monoclinic HfO2 in P2_1/c, #14, point defect Au_Hf, M_tot = 0 μ_B at q = -3, M_tot = 1 μ_B at q = -4 by HISS (remark: it has rearranged away from the named sites; one charge is never the lowest (negative U); from an extrapolated curve; such values missed their lab check) => lattice relaxation energy in charge state -4, starting from the relaxed structure of charge state -3 1.33 eV, dimensionless Huang–Rhys coupling constant S for the defect relaxing in charge state -4 from its charge -3 geometry 60
CH3F on H-covered Ru(0001) (θ_H = 1 ML, fcc hollows), coverage 0.99 × 10¹⁴ cm⁻², molecular state by r2SCAN+rVV10 (remark: not checked against measurements) => adsorption energy E_ads (negative = exothermic) -0.22 eV
amorphous In-Ga-Zn oxide (In:Ga:Zn = 1:3:2), O atom (of a hydroxyl; neighbours Ga at 1.89 Å (which has 5 O), Ga at 1.94 Å (5 O); H at 0.987 Å; 0.99 Å from the defect) at an O vacancy holding two H (charge +2; as one H on metal and a hydroxyl; the missing O was bonded to 1 Ga and 3 Zn; nearest metals Ga at 1.7 Å, Zn at 2.1 Å, Zn at 2.2 Å, Zn at 2.7 Å and Ga at 3.0 Å) by r2SCAN ΔSCF (remark: a learned potential made the glass; includes a lasting rearrangement of the glass; without the cell's charged background, about 0.2 eV higher per unit of positive charge) => core-electron binding energy shift ΔCEBE of O 1s from the O mean in the defect-free film 1.08 eV
reactant complex of the gas-phase reaction CoCp(CO) + Si(NH2)(OSiH3)3 → CoH(NHSi(OSiH3)3)Cp(CO), triplet; second reactant: a molecular model of an amino group on oxide; surface modeled: silicon oxynitride by PBE0-D3(BJ)//ωB97X-D3(BJ) (remark: not checked against measurements) => enthalpy relative to the separated reactants at 298 K -55.4 kJ mol⁻¹
Ni/Si-terminated NiSi(111) with adsorbed cyclo-C(CHCH3)CCHCHCH by optB88-vdW//rev-vdW-DF2 (remark: the same calculation in rev-vdW-DF2 missed its lab check) => formation energy referenced to gas-phase CH4 and H2 6.23 eV
a-InZnO (In:Zn = 5:1), O atom (neighbours In at 2.14 Å (which has 5 O), In at 2.23 Å (6 O), In at 2.27 Å (6 O), In at 2.34 Å (4 O); 4.75 Å from the defect) at an O vacancy holding one H (charge 0; as H on metal; the missing O was bonded to 3 In and 1 Zn; nearest metals Zn at 2.1 Å, In at 2.1 Å, In at 2.2 Å, In at 2.4 Å and In at 3.4 Å) by HSE06 on r2SCAN geometries (remark: a learned potential made the glass; it may ionize in a larger cell; this form is never the stable one in HSE06) => s-channel spin population in the atom's projector augmented-wave sphere 0.007 electrons, on-site p spin magnetisation within the PAW radius 0.049 electrons
an isolated pair of neutral Ar and Rb atoms, lowest electronic state found, relative to the separate atoms by scalar-relativistic Hartree-Fock (remark: not checked against measurements) => interaction energy ΔE_int at 0.5 Å 1274.1 eV, interaction energy ΔE_int at 0.6 Å 734.0 eV, interaction energy ΔE_int at 0.7 Å 464.6 eV, interaction energy ΔE_int at 0.8 Å 311.0 eV, interaction energy ΔE_int at 0.9 Å 212.4 eV, interaction energy ΔE_int at 1 Å 145.2 eV
quartz (SiO2) in P3_221, #154, point defect V_Si, μ_tot(q = -1) = 1 μB, μ_tot(q = -2) = 0 μB, q = -2 in a metastable atomic configuration by r2SCAN meta-GGA (remark: one charge is never the lowest (negative U); such values missed their lab check) => lattice relaxation energy in charge state -1, starting from the relaxed structure of charge state -2 1.07 eV, dimensionless Huang–Rhys coupling constant S for the defect relaxing in charge state -1 from its charge -2 geometry 35, ħω_eff, charge state q = -1, along the -1/-2 configuration coordinate 23 meV, lattice relaxation energy in charge state -2, starting from the relaxed structure of charge state -1 1.22 eV, dimensionless Huang–Rhys coupling constant S for the defect relaxing in charge state -2 from its charge -1 geometry 39, ħω_eff, charge state q = -2, along the -1/-2 configuration coordinate 24 meV